First-principles data

| Compound | Functional | Remark | Result |
|---|---|---|---|
| amorphous Zn54Ga23In23 oxide | r²SCAN+rVV10 | a learned potential made the glass | mean Born charge (Ga) 2.85 e; mean Born charge (In) 3.17 e; mean Born charge (O) -2.05 e; mean Born charge (Zn) 2.10 e |
| Ta<sub>2</sub>O<sub>5</sub>–Y<sub>2</sub>O<sub>3</sub> glass (71 mol% Ta<sub>2</sub>O<sub>5</sub>, 29 mol% Y<sub>2</sub>O<sub>3</sub>) | r²SCAN+rVV10 | a learned potential made the glass | mean Born charge (O) -2.40 e; mean Born charge (Ta) 5.76 e; mean Born charge (Y) 4.09 e |
| Ga<sub>28</sub>Sb<sub>12</sub>Se<sub>60</sub> glass (at.%) | r²SCAN+rVV10 | a learned potential made the glass | mean Born charge (Ga) 2.50 e; mean Born charge (Sb) 3.07 e; mean Born charge (Se) -1.79 e |
| amorphous Sb41Te59 | r²SCAN+rVV10 | a learned potential made the glass | mean Born charge (Sb) 3.05 e; mean Born charge (Te) -2.11 e |